Simulation summary

1. monoclinic Zn$_3$V$_2$TeO$_{10}$ (P2$_1$/c): DFT (r2SCAN) hydrostatic bulk modulus 66.6 GPa